Computed values

1. Sr$_3$Ag$_3$Au in C2/m, #12: DFT-r2SCAN average net Bader charge per Sr atom 1.34 e, average net Bader charge per Ag atom -0.98 e, average net Bader charge per Au atom -1.09 e